First-principles data

Q: What does DFT (PBEsol) give for TiN electrode on a HfO2/SiO2 bilayer (1.9 nm/0.7 nm) with an oxygen plane containing 2 nitrogen and a contact plane containing 2 aluminum and 2 gallium?
A: The work of separation W_sep is 5.22 J/m^2.

Task: estimate the PBE result for the B-segregated Σ5(100) twist GB in Cu.
Answer: work of separation W_sep 2.70 J/m^2, energy change on solute segregation -1.59 eV per solute, weakest-bound solute segregation energy -1.59 eV and grain boundary excess volume per unit area 0.426 Å

Q: What does DFT (PBE) give for TiC/1.8-nm HfO2/0.4-nm SiO2 with 1 cap-plane Al, 2 oxygen-plane N and 4 contact-plane Hf atoms?
A: The work of separation W_sep is 7.41 J/m^2.

Q: What does DFT (PBE) give for Ti Σ7(21-30) grain boundary with Ni?
A: The work of separation W_sep is 3.32 J/m^2, the energy change on solute segregation is -0.789 eV per solute, the weakest-bound solute segregation energy is -0.789 eV and the grain boundary excess volume per unit area is 0.295 Å.

Q: What does DFT (PBE) give for MoC/1.8-nm HfO2/0.4-nm SiO2 with 1 cap-plane Sc, 3 oxygen-plane N and 2 contact-plane Re atoms?
A: The work of separation W_sep is 6.39 J/m^2.

Q: What does DFT (PBEsol) give for the HfN/2.2 nm HfO2/0.7 nm SiO2 gate stack with 3 N in the O layer?
A: The work of separation W_sep is 8.56 J/m^2.

Q: What does DFT (PBEsol) give for NiSi2 in the type-B orientation on silicon with a substrate doping of 2.4 × 10²⁰ cm⁻³?
A: The work of separation W_sep is 2.64 J/m^2 and the depth at which the Fermi level lies in the slab's own bands is 0.00 eV.

Task: estimate the PBE result for the tantalum-decorated Σ5(310) boundary of nickel.
Answer: work of separation W_sep 4.20 J/m^2, energy change on solute segregation -1.11 eV per solute, Rice–Wang embrittling potency -0.808 eV per solute and weakest-bound solute segregation energy -1.11 eV

Task: estimate the DFT (PBEsol) result for Pt/Si(3 ML)/GaAs(110).
Answer: work of separation W_sep 2.59 J/m^2

Q: What does PBE give for type-B CoSi2 on silicon doped at 3 × 10²⁰ cm⁻³ with boron occupying 1/3 of the sites in plane 0?
A: The work of separation W_sep is 2.88 J/m^2, the depth at which the Fermi level lies in the slab's own bands is 0.00 eV and the log10 of the p-type specific contact resistivity is -9.07 Ω cm².

Task: estimate the DFT (PBEsol) result for Y3Si5 on Si, 1/3 Sn in plane 1, doped to 3 × 10²⁰ cm⁻³.
Answer: work of separation W_sep 2.80 J/m^2 and depth at which the Fermi level lies in the slab's own bands 0.00 eV

Task: estimate the PBE result for Zr3Si5-contacted silicon with 2/3 Al occupancy of plane 1 at a doping level of 3×10²⁰/cm³.
Answer: work of separation W_sep 2.56 J/m^2, depth at which the Fermi level lies in the slab's own bands 0.00 eV, log₁₀(n-type contact resistivity ρc) -9.16 Ω cm² and log10 of the p-type specific contact resistivity -8.83 Ω cm²

Q: What does DFT (PBE) give for the (Al, Zr)-codoped Σ5(100) twist GB of Cu?
A: The work of separation W_sep is 2.56 J/m^2, the energy change on solute segregation is -0.550 eV per solute, the Rice–Wang embrittling potency is -0.305 eV per solute and the weakest-bound solute segregation energy is -0.125 eV.

Task: estimate the DFT (PBEsol) result for WC on 1.4 nm HfO2 and 0.7 nm SiO2, oxygen plane with 3 N.
Answer: work of separation W_sep 7.09 J/m^2

Q: What does DFT (PBE) give for a Σ5(310) Au boundary containing Pt and Y solutes?
A: The work of separation W_sep is 1.81 J/m^2, the energy change on solute segregation is -0.792 eV per solute, the weakest-bound solute segregation energy is -0.346 eV and the grain boundary excess volume per unit area is 1.74 Å.

Task: estimate the DFT (PBE) result for the boron-decorated Σ5(310) boundary of tungsten.
Answer: work of separation W_sep 5.75 J/m^2, Rice–Wang embrittling potency -0.760 eV per solute, weakest-bound solute segregation energy -4.33 eV and grain boundary excess volume per unit area 0.408 Å

Task: estimate the DFT (PBEsol) result for a contact with 1 atomic layers of MgS sandwiched between Ca and InP(110).
Answer: work of separation W_sep 1.20 J/m^2

Task: estimate the DFT (PBEsol) result for Pt on H on GaP(110).
Answer: work of separation W_sep 2.61 J/m^2

Task: estimate the DFT (PBEsol) result for a contact with 2 atomic layers of AlP sandwiched between La and GaAs(110).
Answer: work of separation W_sep 2.14 J/m^2

Q: What does PBEsol rigid separation give for the HKMG stack (ZrN gate, 2.3 nm HfO2, 0.7 nm SiO2 interlayer) with 2 Al at the cap plane, 3 atom(s) missing from the O plane, 4 missing from the contact plane and 3 O present in the second plane?
A: The work of separation W_sep is 6.41 J/m^2.